DFT results

| formula | space group | case | method | result |
|---|---|---|---|---|
| monoclinic W₂Y₃SbO₁₂ | No. 3 | neutral vacancy on the W sublattice | r2SCAN | change of the net moment by a vacancy 0.00 μB |
| rhombohedral SnBe₃Ca₂As₄ | No. 166 | - | r2SCAN+rVV10 | volume 19.6 Å³ per atom |